DFT results

As3 Cu1 Si3 Sn1 (Cm) was studied in r2SCAN, where its formation energy per atom equals 0.1 eV per atom.

Ca2 Mg1 Te3 (P63/mmc) was studied in r²SCAN+rVV10, where its G-modulus equals 27 GPa and its Young's modulus equals 68 GPa.

O5 Pb2 U1 (C2/c) was studied in HSE06+D3, where its theoretical Eg (direct) equals 3.22 eV, its theoretical band gap with SOC equals 2.92 eV, its ρ equals 9.46 g cm⁻³ and its ΔE vs. competing phases equals 16 meV per atom.

Fr2 Pd3 Se4 (Fmmm) was studied in r2SCAN, where its formation energy per atom equals -0.8 eV per atom.